Simulation summary

PBEsol gives CoNi2Cd intermetallic (space group P4/mmm, No. 123) a DOS near EF (about ±0.2 eV) of 0.965 states/eV per atom, an average vF of 2.761 10⁵ m/s, a spin polarization near the Fermi level of -63.65 %, a highest spin magnetic moment among all atomic sites of 1.774 μ_B, a MAE per atom (> 0 for easy axis) of -0.046 meV atom⁻¹ and a Ku of -0.592 MJ/m³.

r²SCAN+D3(BJ)-ATM predicts that C16H14IN3S2 (space group P1, No. 1) has a direction-averaged hole mass mh (harmonic mean) of 8.434 mₑ.

RPA@PBEsol predicts that iron nitride (FeN) (space group I4/mmm, No. 139) (remark: doubtful: it includes the strain energy of another functional's geometry) has a formation energy per atom of 0.3 eV atom⁻¹.

HSE06 gives Hf3Pd2Al3 (space group P-62m) a calculated band gap of 0.0 eV.

TM predicts that Pt2CuZn intermetallic (space group I4/mmm, No. 139) has a DOS near EF (about ±0.2 eV) of 0.352 states/eV per atom and an average vF of 7.995 10⁵ m/s.

PET-OMat-S (machine-learned potential) gives SbCuTe2 (space group P2_1/m, No. 11) a formation energy per atom of -0.1 eV atom⁻¹.

r2SCAN predicts that Ba2AsH (space group P4/nmm, No. 129) has an incompressibility of 35 GPa.

r²SCAN+D3(BJ) predicts that indium aluminum phosphide (InAlP2) (space group P-4m2, No. 115) has a cell volume per atom of 23 Å³ per atom.

PBEsol gives ErCuGe (space group P63/mmc) a cell volume per atom of 18 Å³ per atom.

PET-OMAD-S (machine-learned potential) predicts that Ca2Ir2In (space group Immm) has an arithmetic mean of the Voigt and Reuss shear moduli of 36.81 GPa, an aggregate Young's modulus Y (VRH) of 96.93 GPa, a Voigt-Reuss-Hill Poisson ratio ν_VRH of 0.317, a longitudinal wave velocity of the polycrystalline aggregate of 3.921 km/s, a transverse sound velocity vt of the polycrystalline aggregate of 2.032 km/s and a Debye temperature from elastic constants of 243.2 K.

PBEsol+DMFT predicts that TaMoCo5Ni intermetallic (space group P4/mmm, No. 123) has a largest persistent d-electron local moment in the paramagnet of 0.230 μ_B, a largest instantaneous d-shell magnetic moment of 1.761 μ_B and a QP mass enhancement of 1.497.

r²SCAN+SOC gives rubidium potassium lead arsenide (RbKPb2As2) (space group P3m1, No. 156) a cell volume per atom of 34 Å³ per atom.